{"compound": "Ti2TaVN2", "space_group": "P4mm", "method": "PBEsol+DMFT", "highest long-lived on-site d-electron moment in the paramagnetic (PM) phase [Bohr magnetons]": 0.253, "instantaneous d-shell moment (maximum over sites) [Bohr magnetons]": 1.832, "quasiparticle mass enhancement": 1.215}
{"compound": "NbS₂H", "system": "atomically thin sheet, 2L, θ = 180°, S atop Nb", "method": "PBEsol+DMFT", "highest long-lived on-site d-electron moment in the paramagnetic (PM) phase [Bohr magnetons]": 0.069, "instantaneous d-shell moment (maximum over sites) [Bohr magnetons]": 1.644}
{"compound": "Co₈NiPd", "space_group": "Pmmm, orthorhombic", "system": "1/1 superlattice", "method": "PBEsol+DMFT", "highest long-lived on-site d-electron moment in the paramagnetic (PM) phase [Bohr magnetons]": 1.008, "instantaneous d-shell moment (maximum over sites) [Bohr magnetons]": 1.684, "quasiparticle mass enhancement": 2.375}
{"compound": "TaNiPt", "space_group": "C2/m, monoclinic", "system": "2/2 superlattice", "method": "PBEsol+DMFT", "highest long-lived on-site d-electron moment in the paramagnetic (PM) phase [Bohr magnetons]": 0.052, "instantaneous d-shell moment (maximum over sites) [Bohr magnetons]": 1.044, "quasiparticle mass enhancement": 1.127}
{"compound": "VCrW₆", "space_group": "Pmmn, orthorhombic", "system": "2/2 superlattice", "method": "PBEsol+DMFT", "highest long-lived on-site d-electron moment in the paramagnetic (PM) phase [Bohr magnetons]": 0.144, "instantaneous d-shell moment (maximum over sites) [Bohr magnetons]": 1.875, "quasiparticle mass enhancement": 1.090}
{"compound": "Ni3C", "space_group": "R-3c", "method": "PBEsol+DMFT", "highest long-lived on-site d-electron moment in the paramagnetic (PM) phase [Bohr magnetons]": 0.061, "instantaneous d-shell moment (maximum over sites) [Bohr magnetons]": 1.051, "quasiparticle mass enhancement": 1.356}
{"compound": "HfPtCo2Ni2", "space_group": "P-4m2", "system": "2 + 2 superlattice", "method": "PBEsol+DMFT", "highest long-lived on-site d-electron moment in the paramagnetic (PM) phase [Bohr magnetons]": 0.651, "instantaneous d-shell moment (maximum over sites) [Bohr magnetons]": 1.545, "quasiparticle mass enhancement": 1.866}
{"compound": "NbNi", "space_group": "P4/mmm", "method": "PBEsol+DMFT", "highest long-lived on-site d-electron moment in the paramagnetic (PM) phase [Bohr magnetons]": 0.111, "instantaneous d-shell moment (maximum over sites) [Bohr magnetons]": 1.744, "quasiparticle mass enhancement": 1.265}